DFT results

Q: What does HSE06 give for the neutral N interstitial in Ni3Sb (Pm-3n, #223) (32-atom simulation cell)?
A: The N(E) within ~0.4 eV of EF is 0.479 states/eV per atom.

Q: What does HSE06 give for a neutral Nb vacancy in Hf2NbAl (P4/mmm) (32-atom cell)?
A: The N(E) within ~0.4 eV of EF is 0.773 states/eV per atom.

Q: What does PBEsol give for substitutional Ni on the Pt site (11-fold site) in hexagonal Pt2Si (x_Ni = 8.33%)?
A: The N(E) within ~0.4 eV of EF is 0.225 states/eV per atom.

Q: What does HISS give for substitutional Li on the Au site in Au2AgIn2Sn (P-4m2, #115) (sublattice concentration 1/8)?
A: The N(E) within ~0.4 eV of EF is 0.302 states/eV per atom.

Q: What does r2SCAN give for substitutional Mn on the Sn site in D019 Ti3Sn (P6_3/mmc, #194) (x_Mn = 16.7%) (remark: doubtful: the cells may be in different spin or electronic states, so their differences needn't come from the stated change)?
A: The N(E) within ~0.4 eV of EF is 0.951 states/eV per atom.

Task: estimate the r2SCAN result for ordered Hf0.5Ti0.5Te (P-62m, #189).
Answer: N(E) within ~0.4 eV of EF 0.353 states/eV per atom and ΔE_mix vs. P-6m2 TiTe and P-6m2 HfTe 14.17 meV/atom

Q: What does PBEsol give for the neutral N vacancy (6-fold site) in Mg3TiTa3N8 (R-3m, #166) (30-atom simulation cell)?
A: The N(E) within ~0.4 eV of EF is 0.200 states/eV per atom.

Task: estimate the PBEsol result for TiPdGe (P-62m).
Answer: N(E) within ~0.4 eV of EF 0.639 states/eV per atom